compound & symmetry & case & theory & calculated E_g (direct) [eV] \\
\hline
orthorhombic zinc metasilicate & Ibam & (100) biaxial strain, ε = -1% & PBE0@PBE & 6.524 \\